DFT results

compound & system & theory & remark & Bader charge of the reacting S atom at the transition state [e] & Bader charge of the reacting O atom at the transition state [e] & Bader charge of the reacting H atom at the transition state [e] \\
\hline
clean (110) surface of tungsten & reaction C6H13S* + H2O → HexSH + OH* at a full inhibitor layer of hexanethiol (bound by HexSH → C6H13S* + ½ H2; 6.1 per nm²), supercell area of 1.48 nm² & r2SCAN+rVV10 & an unconfirmed saddle; the reference surface relaxed to a lower form; the saddle may be that of another motion & -0.38 & -1.21 & 0.17 \\